Computed values

MgCu2SiSeTe3 (space group Cm)
functional: r²SCAN
remark: without LO-TO splitting
maximum zone-center phonon frequency (no LO-TO splitting): 368 cm^-1

TiCs2F4Cl2 (space group C2/m, monoclinic), at p = 1 GPa
functional: LDA
volume: 20 A^3/atom